Computed values

We ran r²SCAN + Landauer transport on the [1$\bar{1}$0] Σ3 asymmetric tilt GB of face-centered cubic Rh, boundary plane (55$\bar{1}$)/(117) (remark: this method missed its lab check) and found that its resistance-area product is 0.305 fΩ m², its mean electron reflection probability for incidence from the (55$\bar{1}$) grain is 40.9 %, its mean electron reflection probability for incidence from the (117) grain is 42.5 % and its Landauer conductance per unit cross-sectional area is 1.365 ×10¹⁵ S/m².

When SiMe2Cl2 adsorbed on α-cristobalite SiO2(101) with 4.9 single silanols per nm² (coverage 0.61 per nm², intact) is calculated with r²SCAN+rVV10, the net Bader charge of the adsorbate is 0.04 e and the vacuum level shift ΔE$_{vac}$ due to adsorption is -0.02 eV.

We ran transition-state theory with Eckart tunneling on CCSD(T)//ωB97X-D3(BJ) on gas-phase ligand exchange between TiF$_4$ and Si$_2$H$_6$ to form TiHF$_3$ and SiH$_3$SiH$_2$F (remark: not checked against measurements; its basis overbinds saddles with such heavy atoms, so the barrier is probably too low) and found that its log10 of the high-pressure-limit rate constant (cm³ molecule⁻¹ s⁻¹) at 100 °C is -28.9, its log10 of the high-pressure-limit rate constant (cm³ molecule⁻¹ s⁻¹) at 200 °C is -25.6, its log10 of the high-pressure-limit rate constant (cm³ molecule⁻¹ s⁻¹) at 300 °C is -23.5 and its log10 of the high-pressure-limit rate constant (cm³ molecule⁻¹ s⁻¹) at 400 °C is -22.0.

We ran PBEsol + Landauer transport on the Σ5 (001) twist grain boundary in fcc Cu (remark: the same calculation in r2SCAN missed its lab check) and found that its resistance-area product is 0.160 fΩ m², its average reflection probability R is 15.1 % and its Landauer conductance per unit cross-sectional area is 0.9430 ×10¹⁵ S/m².

When the coincidence interface of NiAl(110) with Al-terminated α-Al2O3(0001) (matched at 8:5 surface cells, rotated by 0°, Al2O3 strained by -1.8% and -3.7%) is calculated with r²SCAN+rVV10 (remark: the same calculation in r2SCAN missed its lab check; an idealized interface; the partner is strained, as a thick film wouldn't be; a lower structure may exist; the conductor's atoms have changed the termination; the work of separation splits a layer arbitrarily), the work of separation with each face keeping its interfacial atoms is 3.27 J/m2.

When a Cl atom (in Cl2Ti; bonded to Ti, and to Mo of the surface; one of 2 alike) of reacted TiCl4 (split into Cl2Ti (on Mo) and 2 × Cl (on Mo)) on bare Mo(110) (coverage 0.89 per nm²) is calculated with r²SCAN ΔSCF on r²SCAN+rVV10 geometries (remark: its lab check passed, but had no case like this; other products may be lower), the Cl 2p3/2 core-level binding energy (CLBE, Fermi-level reference, aligned to one measured peak) is 198.99 eV.

We ran RPBE on rescaled r²SCAN geometries on the Mo-H pair (Mo on Al's site and interstitial H) in Al [Fm-3m] (108-site supercell, 4.35 Å apart, sharing 1 host neighbour, H beside 4 Al) (remark: not checked against measurements; takes r2SCAN's k-mesh correction, which is too large for this functional; may not be converged with the k-mesh) and found that its pair binding energy (positive when binding is favorable) is -0.038 eV.

When a free pair of neutral potassium and osmium atoms (lowest electronic state found, spin-unrestricted) is calculated with scalar-relativistic r²SCAN, the number of excess majority-spin electrons at a distance of 2.2 Å is 3 and the number of excess majority-spin electrons at a distance of 2.4 Å is 3.

When the ligand transfer F* + SiCl2(CH3)2 → Cl* + SiFCl(CH3)2, which hands Cl to a top Hf atom (originally bonded to 6 F) on (100) facet of HfF$_4$ (1.52 nm² cell) is calculated with transition-state theory on ωB97M-V//r²SCAN+rVV10 (remark: r2SCAN+rVV10 missed its lab check on barriers), the log10 of the reaction rate per free site (s⁻¹) from the gas at 1 Torr and 150 °C is -1.5, the log10 of the reaction rate per free site (s⁻¹) from the gas at 1 Torr and 250 °C is -1.2, the log10 of the reaction rate per free site (s⁻¹) from the gas at 1 Torr and 350 °C is -1.0, the log10 k (k in s⁻¹) at 150 °C, starting from the adsorbed state is -0.2, the log10 k (k in s⁻¹) at 250 °C, starting from the adsorbed state is 2.2 and the log10 k (k in s⁻¹) at 350 °C, starting from the adsorbed state is 3.7.

We ran rev-vdW-DF2 on Ta$_2$Br$_{10}$(cr) (molecular crystal, space group C2/m, 3 formula units per primitive cell) (remark: this method missed its lab check on differences between like compounds; melting and decomposition are ignored; this functional's sublimation energies depend on the pseudopotentials) and found that its log10 vapour pressure (Pa) at 25 °C is -2.5, its log10 vapour pressure (Pa) at 75 °C is 0.0, its log10 vapour pressure (Pa) at 125 °C is 1.9, its log10 vapour pressure (Pa) at 175 °C is 3.4 and its sublimation point at 1 Torr is 405 K.

We ran ωB97M-V//ωB97X-D3(BJ) on the gas-phase dissociation RhCp(CO)(PF3)⁻ → Rh(CO)(PF3)⁻ + Cp (remark: not checked against measurements) and found that its dissociation energy D_0 is 2.38 eV.

We ran ωB97M-V//ωB97X-D3(BJ) on the gas-phase ion-pair formation e⁻ + TiClBr3 → TiClBr2⁺ + Br⁻ + e⁻ (remark: not checked against measurements) and found that its thermodynamic threshold (T = 0 K) is 8.63 eV.